DFT results

InGaZnO<sub>4</sub> (amorphous, quench rate = 3 K/ps), Ga atom (bonded to 5 O; 2.60 Å from the defect) at interstitial H (charge -1; as a hydroxyl; nearest metals Ga at 2.6 Å, Ga at 2.6 Å, Zn at 3.1 Å, Zn at 3.1 Å and Zn at 3.2 Å) | r2SCAN (remark: such values missed their lab check; a learned potential made the glass; metals trap two of the electrons, and in HSE06 such forms are almost never as stable as charge +1; includes a lasting rearrangement of the glass) | ⁷¹Ga C_Q 28.2 MHz | asymmetry η<sub>Q</sub> of the quadrupole coupling tensor 0.27
In-Ga-Zn oxide (amorphous, 1:3:6 metal atomic ratio), Ga atom (bonded to 4 O; 3.29 Å from the defect) at an O vacancy (charge 0; the missing O was bonded to 1 Ga and 2 Zn; nearest metals Zn at 1.6 Å, Ga at 1.6 Å, Zn at 2.2 Å, Zn at 2.6 Å and Ga at 3.3 Å) | LAK on r2SCAN geometries (remark: such values missed their lab check; a learned potential made the glass) | ⁷¹Ga C_Q 26.2 MHz
amorphous In-Ga-Zn oxide (In:Ga:Zn = 1:1:2), Ga atom (bonded to 4 O at 1.79 to 1.89 Å), defect-free, quenched sample 2 | LAK on r2SCAN geometries (remark: such values missed their lab check; a learned potential made the glass; the sign means little, as η is near 1) | ⁷¹Ga C_Q -16.7 MHz
In-Ga-Zn oxide (amorphous, 2:1:1 metal atomic ratio), Ga atom (bonded to 4 O at 1.81 to 1.94 Å), melt-quench model no. 3, without defects | HSE06 on r2SCAN geometries (remark: such values missed their lab check; a learned potential made the glass) | ⁷¹Ga C_Q 20.7 MHz
amorphous gallium zinc oxide with an atomic Ga:Zn ratio of 1:2, Ga atom (bonded to 4 O at 1.81 to 1.99 Å), melt-quench model no. 2, without defects | LAK on r2SCAN geometries (remark: such values missed their lab check; a learned potential made the glass) | ⁷¹Ga C_Q 27.9 MHz
a-Ga<sub>2</sub>O<sub>3</sub>, Ga atom (bonded to 4 O; 2.65 Å from the defect) at interstitial H (charge +1; as a hydroxyl; nearest metals Ga at 2.4 Å, Ga at 2.5 Å, Ga at 2.6 Å, Ga at 2.6 Å and Ga at 2.7 Å) | r2SCAN (remark: such values missed their lab check; a learned potential made the glass) | ⁷¹Ga C_Q 37.8 MHz | asymmetry η<sub>Q</sub> of the quadrupole coupling tensor 0.11
amorphous In-Ga-Zn oxide (In:Ga:Zn = 2:2:1), Ga atom (bonded to 4 O; 3.16 Å from the defect) at interstitial H (charge -1; as a hydroxyl; nearest metals Ga at 2.5 Å, In at 2.7 Å, Ga at 3.2 Å, In at 3.2 Å and Ga at 3.5 Å) | HSE06 on r2SCAN geometries (remark: such values missed their lab check; a learned potential made the glass; it may ionize in a larger cell; metals trap two of the electrons, and in HSE06 such forms are almost never as stable as charge +1; includes a lasting rearrangement of the glass) | ⁷¹Ga C_Q 18.0 MHz
amorphous In-Ga-Zn oxide (In:Ga:Zn = 3:1:1), Ga atom (bonded to 4 O at 1.81 to 1.87 Å) (the higher in coupling of 2 such), defect-free, quenched sample 3 | LAK on r2SCAN geometries (remark: such values missed their lab check; a learned potential made the glass) | ⁷¹Ga C_Q 12.6 MHz